{"formula": "Ga3ScY4C4O4", "sg": "Pm", "xc": "SevenNet-0 (machine-learned potential)", "ΔH_f [eV/atom]": -1.46}